Simulation summary

Calculations on the point defect Rh_Si in beta-N4Si3 in P63/m with DD-RSH-CAM (remark: less sure for a partly filled d or f shell; an unsure finite-size correction; the carriers may be the host's own; a charge may not be stable) yield a transition level above valence band (-4/-5) of 6.42 eV and a transition level below conduction band (-4/-5) of 0.47 eV.
With r²SCAN, we obtain for Au on Ga's site in InGaZnO4 in P2/m (with its cations ordered, in its lowest form at each charge) (remark: not checked against measurements) a transition level above valence band (+1/0) of 0.02 eV, a pressure coefficient of the transition level's height above the valence band (+1/0) of -6 meV/GPa and a pressure coefficient of the transition level's depth below the conduction band (+1/0) of 26 meV/GPa.
With dielectric-dependent range-separated hybrid r2SCAN, we obtain for substrate-free 1L 2H-WSe2 with one Se adatom (remark: such values missed their lab check) a transition level above valence band (0/-1) of 2.45 eV, a transition level below conduction band (0/-1) of 0.13 eV and a transition level relative to the vacuum level (0/-1) of -3.32 eV.
Calculations on an interstitial Mo atom in amorphous SiOC with 9% C and no H (mean over cells' lowest sites) with HSE06 on r2SCAN geometries (remark: not checked against measurements; the glass is a bond-switching model) yield a transition level above valence band (+3/+2) of 0.36 eV, a transition level above valence band (+2/+1) of 2.23 eV and a transition level above valence band (+1/0) of 2.78 eV.
Calculations on W on Hf's site in HfO2 in Pca21 with HSE06 (remark: spin-orbit coupling matters here, and is left out; less sure for a partly filled d or f shell; the host's gap may be too narrow) yield a transition level above valence band (-1/-3) of 5.19 eV, a transition level below conduction band (-1/-3) of 0.89 eV, a transition level above valence band (-3/-4) of 5.41 eV and a transition level below conduction band (-3/-4) of 0.67 eV.
Calculations on interstitial Rh in wurtzite GaN in P63mc (net spin 2 μB at charge +1 and 1 μB at charge 0) with HISS (remark: this method missed its lab check) yield a transition level above valence band (+1/0) of 2.52 eV and a transition level below conduction band (+1/0) of 1.54 eV.
Calculations on interstitial Si in 2H-WS2 in P63/mmc with HSE06 (remark: a lower state may be missing; this method missed its lab check) yield a transition level above valence band (+2/+1) of 0.86 eV and a transition level below conduction band (+2/+1) of 0.73 eV.
Calculations on the point defect Re_B in hexagonal BN with HSE06 (remark: spin-orbit coupling matters here, and is left out; less sure for a partly filled d or f shell; the host's gap may be too narrow) yield a transition level above valence band (+2/+1) of 1.08 eV, a transition level below conduction band (+2/+1) of 4.44 eV, a transition level above valence band (+1/0) of 2.27 eV, a transition level below conduction band (+1/0) of 3.24 eV, a transition level above valence band (0/-1) of 3.96 eV and a transition level below conduction band (0/-1) of 1.55 eV.
Calculations on the point defect N_i in zinc-blende CdS with DD-RSH-CAM (remark: a lower state may be missing; this method missed its lab check) yield a transition level above valence band (+1/0) of 1.85 eV and a transition level below conduction band (+1/0) of 0.83 eV.
With r2SCAN+rVV10 + spin-orbit coupling, we obtain for In substitutional at the Se site of freestanding single-layer InSe (remark: such values missed their lab check) a transition level above valence band (0/-1) of 1.63 eV, a transition level below conduction band (0/-1) of 0.42 eV and a transition level relative to the vacuum level (0/-1) of -4.61 eV.
Calculations on the point defect Au_i in rutile O2Sn in P42/mnm with DD-RSH-CAM + a hydrogenic model with r2SCAN's band mass (remark: a lower state may be missing; spin-orbit coupling matters here, and is left out; less sure for a partly filled d or f shell; the host's gap may be too wide; this method missed its lab check) yield a transition level above valence band (+1/0) of 4.12 eV and a transition level below conduction band (+1/0) of 0.03 eV.
With r2SCAN with HSE06 band edges, we obtain for Sb on Zr's site in ZrO2 in P42/nmc (remark: the host's gap may be too narrow; this method missed its lab check) a transition level above valence band (+1/-1) of 3.58 eV and a transition level below conduction band (+1/-1) of 2.13 eV.
With r²SCAN, we obtain for the point defect C_i in 4H-CSi in P63mc (in its lowest form at each charge) (remark: not checked against measurements) a transition level above valence band (+2/+1) of 0.59 eV, a pressure coefficient of the transition level's height above the valence band (+2/+1) of 4 meV/GPa and a pressure coefficient of the transition level's depth below the conduction band (+2/+1) of -2 meV/GPa.
Calculations on Os substitutional at the Mo site of freestanding single-layer 2H-MoSe2 with r2SCAN+rVV10 + spin-orbit coupling (remark: such values missed their lab check) yield a transition level above valence band (0/-1) of 1.56 eV, a transition level below conduction band (0/-1) of -0.10 eV and a transition level relative to the vacuum level (0/-1) of -3.92 eV.
Calculations on a nearest-neighbor Ga_Si–H_i pair in zinc-blende GeSi (an ordered alloy, in its lowest form at each charge) with r²SCAN (remark: the pair may not be bound; one charge would lose its carrier to a band; not checked against measurements) yield a transition level above valence band (0/-2) of 0.83 eV, a pressure coefficient of the transition level's height above the valence band (0/-2) of -22 meV/GPa and a pressure coefficient of the transition level's depth below the conduction band (0/-2) of 4 meV/GPa.
With HSE06, we obtain for the point defect Cl_F in rutile F2Mg in P42/mnm (remark: the host's gap may be too narrow) a transition level above valence band (+1/0) of 1.45 eV and a transition level below conduction band (+1/0) of 8.01 eV.
Calculations on the point defect P_S in CdI2-type HfS2 with DD-RSH-CAM (remark: this method missed its lab check) yield a transition level above valence band (0/-1) of 0.67 eV and a transition level below conduction band (0/-1) of 1.37 eV.
Calculations on the point defect Ir_Ti in anatase (O2Ti) with G₀W₀@r2SCAN + r2SCAN relaxation energies (remark: spin-orbit coupling matters here, and is left out; less sure for a partly filled d or f shell; the host's gap is unsure; a doubtful quasiparticle; not converged with the cell's size; not checked against measurements) yield a transition level above valence band (0/-1) of 2.58 eV.
Calculations on the point defect Ir_Al in 2H-AlN with G₀W₀@r2SCAN + r2SCAN relaxation energies (remark: spin-orbit coupling matters here, and is left out; less sure for a partly filled d or f shell; the host's gap may be too narrow; not converged with the cell's size; not checked against measurements) yield a transition level above valence band (+2/+1) of 1.82 eV.
Calculations on F adatom, S side, on free-standing monolayer Janus 2H-MoSSe with dielectric-dependent range-separated hybrid r2SCAN (remark: such values missed their lab check) yield a transition level above valence band (+1/0) of 1.19 eV, a transition level below conduction band (+1/0) of 1.40 eV, a transition level relative to the vacuum level (+1/0) of -5.14 eV, a transition level above valence band (0/-1) of 1.77 eV, a transition level below conduction band (0/-1) of 0.82 eV and a transition level relative to the vacuum level (0/-1) of -4.57 eV.
With r²SCAN, we obtain for atomic Na incorporated interstitially in silicon-rich a-SiN:H ([H] = 13 at.%) (mean over cells' lowest sites) (remark: not checked against measurements; the glass is a bond-switching model; charge or spin leaves the guest in some cells) a transition level above valence band (+1/0) of 1.88 eV.
Calculations on the point defect Si_i in tetragonal perovskite BaO3Ti with r2SCAN with HSE06 band edges + a hydrogenic model with r2SCAN's band mass (remark: the perfect host is probably unstable at 0 K; a lower state may be missing; the host's gap is unsure) yield a transition level above valence band (+1/0) of 3.31 eV and a transition level below conduction band (+1/0) of 0.00 eV.
Calculations on Ir on Mo's site in free-standing monolayer 2H-MoTe2 with HSE06 (remark: such values missed their lab check) yield a transition level above valence band (0/-1) of 1.15 eV, a transition level below conduction band (0/-1) of 0.42 eV and a transition level relative to the vacuum level (0/-1) of -4.07 eV.
With dielectric-dependent range-separated hybrid r2SCAN, we obtain for Nb_W in free-standing monolayer Janus 2H-WSSe (remark: depends on the cell's size; a charge is only barely stable; such values missed their lab check) a transition level above valence band (+1/0) of 0.09 eV, a transition level below conduction band (+1/0) of 2.67 eV and a transition level relative to the vacuum level (+1/0) of -6.03 eV.
With r2SCAN+rVV10 + spin-orbit coupling, we obtain for an adatom of Bi on free-standing monolayer GaS (remark: its spin or shape changed in this method; such values missed their lab check) a transition level above valence band (0/-1) of 3.21 eV, a transition level below conduction band (0/-1) of -0.41 eV and a transition level relative to the vacuum level (0/-1) of -3.28 eV.
Calculations on an adatom of H on free-standing monolayer phosphorene with r2SCAN+rVV10 + spin-orbit coupling (remark: such values missed their lab check) yield a transition level above valence band (+1/0) of 0.37 eV, a transition level below conduction band (+1/0) of 0.67 eV, a transition level relative to the vacuum level (+1/0) of -4.83 eV, a transition level above valence band (0/-1) of 1.06 eV, a transition level below conduction band (0/-1) of -0.03 eV and a transition level relative to the vacuum level (0/-1) of -4.14 eV.
With r2SCAN+rVV10, we obtain for N substitutional at the O site of freestanding single-layer BiOCl (remark: one charge is never the lowest in HSE06 (negative U); such values missed their lab check) a transition level above valence band (+2/+1) of 0.94 eV, a transition level below conduction band (+2/+1) of 2.25 eV, a transition level relative to the vacuum level (+2/+1) of -6.77 eV, a transition level above valence band (+1/0) of 0.32 eV, a transition level below conduction band (+1/0) of 2.88 eV and a transition level relative to the vacuum level (+1/0) of -7.39 eV.
With HISS, we obtain for a nearest-neighbor Vac_Si–F_i pair in diamond cubic Si in Fd-3m (net spin 1 μB at charge 0 and 2 μB at charge -1) (remark: the spin is unsure; this method missed its lab check) a transition level above valence band (0/-1) of 1.11 eV and a transition level below conduction band (0/-1) of 0.31 eV.
Calculations on the point defect Ir_i in low quartz (O2Si) (net spin 2 μB at charge +1 and 1 μB at charge 0, in a metastable form at charge +1) with HISS (remark: this method missed its lab check) yield a transition level above valence band (+1/0) of 5.06 eV and a transition level below conduction band (+1/0) of 3.92 eV.
With r2SCAN+rVV10 on r2SCAN geometries, we obtain for Cu_i in amorphous ZrSiO4 (mean over cells' lowest sites) (remark: not checked against measurements; a learned potential made the glass) a transition level above valence band (+2/+1) of 1.50 eV.
Calculations on Mo on Ga's site in β-Ga2O3 in C2/m (in its lowest form at each charge) with DD-r2SCAN (remark: not checked against measurements) yield a transition level above valence band (+2/+1) of 2.53 eV, a pressure coefficient of the transition level's height above the valence band (+2/+1) of 4 meV/GPa and a pressure coefficient of the transition level's depth below the conduction band (+2/+1) of 41 meV/GPa.
Calculations on the point defect Zr_Ga in cubic GaSb with r2SCAN+rVV10 with HSE06 band edges (remark: an unsure finite-size correction; spin-orbit coupling matters here, and is left out; less sure for a partly filled d or f shell; this method missed its lab check) yield a transition level above valence band (+1/0) of 0.39 eV, a transition level below conduction band (+1/0) of 0.49 eV, a transition level above valence band (0/-1) of 0.71 eV and a transition level below conduction band (0/-1) of 0.17 eV.